monoclinic C13H19NO5 in P21 by HSE06 → calculated smallest valence-to-conduction band separation at the same k-point 5.86 eV, calculated band gap including spin-orbit coupling 5.83 eV
rhombohedral ScZr4Pt5Sn5 in R3m by r²SCAN → optical dielectric constant (real part, 633 nm) 25, ε″(633 nm) 2.5